DFT results

formula & symmetry & system & theory & result & experiment \\
\hline
orthorhombic Sn$_{2}$Cu$_{3}$Ag$_{3}$ & No. 25 & +2% biaxial strain in the (001) plane & WC+SOC & calculated band gap 0.00 eV & - \\
tetragonal ZrHfGe$_{2}$O$_{8}$ & No. 82 & - & MACE-MPA-0+D3(BJ) (machine-learned potential) & shear modulus (Hill average) 94.46 GPa; Young's modulus (Hill average) 247.8 GPa; elastic constant C11 400.2 GPa; elastic constant C12 152.7 GPa; elastic constant C13 141.4 GPa; elastic constant C33 318.5 GPa & - \\
Ru4Pt2NiAl7 & P4mm & - & DFT-PBEsol & volume 13.3 Å³/atom & - \\
trigonal elemental selenium & - & -1.5% uniaxial strain along [11-20] & PBE+D3(BJ) & lattice constant a 4.059 Å; lattice constant c 5.149 Å; density 5.409 g/cm³; mean distance to the nearest neighbour 2.446 Å; shortest distance from Se to its first shell of neighbours 2.444 Å; longest distance from Se to its first shell of neighbours 2.449 Å & unstrained Se (gray hexagonal, P3121): a = 4.366, c = 4.954 Å; unstrained Se (hexagonal, P3121): density = 4.8 g/cm³ (300 K) \\